First-principles data

DFT (r2SCAN) gives rhombohedral rhodium sulfide (Rh3S8) (R-3) (remark: doubtful) a volume of 16.7 Å³ per atom.
AM05 predicts that ScAuSn (P63mc) has a density of states within about 0.2 eV of the Fermi level of 0.239 states/eV per atom.
r2SCAN-L predicts that a neutral oxygen interstitial in monoclinic hafnium titanium vanadium nitride (HfTi3VN5) (Cm) (30-atom cell) has a density of states within about 0.4 eV of the Fermi level of 0.407 states/eV per atom.
DFT (r2SCAN) predicts that a face-centered cubic Pt(311) slab (4.7 Å film) has a mean distance to the nearest neighbour of 2.518 Å, a distance between the film's outermost nuclei of 2.814 Å and a shortest distance between two atoms of 2.518 Å.
HSE06+D3 gives tetragonal VPO5 (P4/nmm) a lattice constant a of 6.154 Å, a lattice constant c of 4.354 Å, a density of 3.261 g/cm³, a mean distance to the nearest neighbour of 1.537 Å and a mean spacing of the layers of 4.354 Å.
DFT (PBEsol) gives Ge substituting for Zn in ZnWO4 (P2/c) (1 in 4) a calculated widest gap near the Fermi level of 1.333 eV and a calculated gap between filled and empty levels of 1.274 eV.
BEEF-vdW predicts that magnesium at the indium position in tetragonal Ag-Zn-In compound Ag5ZnIn (P4/mmm) (1 in 4) (remark: doubtful: it includes the strain energy of another functional's geometry) has a substitution energy of -0.47 eV.
r2SCAN+rVV10 gives neutral interstitial silver in triclinic Sr-Ni-Ag compound Sr3NiAg (P-1) (30-atom cell) a density of states within about 0.4 eV of the Fermi level of 0.784 states/eV per atom.
hybrid DFT (HSE06) predicts that bismuth at the tin position (site 3 of 3) in monoclinic Sn4S4Se3Te (Cm) (1 in 8) has a substitution energy of 1.11 eV.
DFT (PBEsol) gives the (110) surface of Ru4GeSi3 (P4/mmm) (6.2 Å film) a surface energy of 1.87 J/m².
r2SCAN+SOC gives a tetragonal Sc-Ir-Pt compound Sc2IrPt(110) slab (P4/mmm) (6.8 Å film) (remark: doubtful) a density of states within about 0.2 eV of the Fermi level of 0.603 states/eV per atom.
BEEF-vdW gives a tetragonal Ba-Ca compound Ba3Ca4(001) slab (I4/mmm) (15.5 Å film) a work function of 2.46 eV.
DFT (PBEsol) predicts that a monoclinic MgCu2SiSe3Te(010) slab (Cm) (4.1 Å film) has an electron affinity of 3.82 eV.
DFT (LDA) gives the (100) face of orthorhombic zirconium titanium nitride (Zr2TiN) (Immm) (9.9 Å film) a work function of 3.14 eV.
hybrid DFT (HSE06) gives tantalum at the hafnium position (6-fold site) in tetragonal hafnium germanide (Hf3Ge2) (P4/mbm) (16.7% Ta) a density of states within about 0.4 eV of the Fermi level of 0.423 states/eV per atom.
r2SCAN+SOC gives rhodium at the zirconium position in AlB2-type ZrB2 (1 in 8) a substitution energy of 4.39 eV.
r2SCAN+rVV10 predicts that the (010) face of monoclinic vanadium nickel germanide (VNiGe) (P21/m) (4.0 Å film) has a density of states within about 0.2 eV of the Fermi level of 0.765 states/eV per atom.
DFT (LDA) predicts that the (110) surface of RhCo4Ga5 (P4/mmm) (8.2 Å film) (remark: doubtful: it includes the strain energy of another functional's geometry) has a surface energy of 1.92 J/m².
DFT (r2SCAN) gives a neutral Ti vacancy (next to 6 C) in Ti4C3N (Pm-3m) (32-atom cell, from the pure elements) a formation energy of 8.29 eV.
PET-OMAD-S (machine-learned potential) predicts that the (11-20) face of trigonal magnesium lead tin selenide (MgPbSnSe3) (P3m1) (4.1 Å film) has a surface energy of 0.24 J/m².
DFT (r2SCAN) predicts that orthorhombic titanium vanadium carbide (Ti3VC3) (Cmcm) has a volume of 11.1 Å³ per atom.
DFT (PBEsol) gives neutral antisite gallium on the palladium sublattice (9-fold site) in monoclinic Y-Pd-Ga compound Y3Pd4Ga4 (C2/m) (33-atom cell) (remark: doubtful: the average over energy may be far from the value at the Fermi level itself, and can even change the other way) a density of states within about 0.4 eV of the Fermi level of 0.548 states/eV per atom.
MACE-MPA-0 (machine-learned potential) predicts that the (110) face of cubic cesium barium iridium hydride (CsBaIrH6) (F-43m) (8.8 Å film) has a surface energy of 0.27 J/m².
DFT (r2SCAN) gives gallium at the indium position in monoclinic indium bismuth oxide (InBiO4) (P2/c) (1 in 4) a substitution energy of -0.06 eV.
MACE-MPA-0+D3(BJ) (machine-learned potential) predicts that a neutral Se vacancy (next to 1 Ac, 2 Bi and 3 Na) in Na2AcBiSe4 (P2/m) (32-atom cell, from the pure elements) has a formation energy of 2.85 eV.
r2SCAN+rVV10 gives an orthorhombic SiC(010) slab (Amm2) (15.7 Å film) a surface energy of 2.70 J/m². In the lab, SiC (hexagonal, P63mc) shows a mean surface energy of 3 J/m².
PET-MAD-S 1.6 (machine-learned potential) gives a tetragonal Mg-Y-Ir compound MgY3Ir2(110) slab (P4/mmm) (9.8 Å film) a surface energy of 1.22 J/m².
HSEsol gives monoclinic Nb-Pt-Ag-Pd compound Nb2Pt2Ag3Pd5 (Cm) a calculated band gap of 0.00 eV.
PET-OMAD-S (machine-learned potential) gives a neutral missing aluminum atom (next to 10 Al and 1 Ru) in orthorhombic Ru-Ni-Al compound RuNiAl12 (Amm2) (42-atom cell, from the pure elements) a formation energy of 0.09 eV.
GAM predicts that orthorhombic iron boride (Fe3B4) (Immm) (remark: doubtful: it includes the strain energy of another functional's geometry) has a formation energy of -0.31 eV per atom.
PBE0-1/3 gives a neutral missing zinc atom in monoclinic Sr2MnZnO2S2 (Cm) (32-atom cell) a calculated gap between filled and empty levels of 1.649 eV, a net spin moment of the cell of 0.000 μB and a largest spin moment on one atom of 4.417 μB.
DFT (PBEsol) predicts that an orthorhombic Nb-Rh-Ni compound NbRhNi(010) slab (Amm2) (5.4 Å film) has a density of states within about 0.2 eV of the Fermi level of 1.062 states/eV per atom.